Computed values

Calculations on a single Ru adatom on the Cu(111) surface whose outermost layer is one-quarter Mg with transition-state theory on RPBE with r2SCAN+rVV10's prefactor (remark: not checked against measurements; functionals disagree on its spin; the added element's arrangement is assumed; the prefactor is assumed, and may be tenfold off) yield a rate per path of exchange with a surface atom (25 °C) of 100 s⁻¹, a rate per path of exchange with a surface atom (100 °C) of 13000 s⁻¹, a rate per path of exchange with a surface atom (250 °C) of 3.4e+06 s⁻¹ and a rate per path of exchange with a surface atom (400 °C) of 7.3e+07 s⁻¹.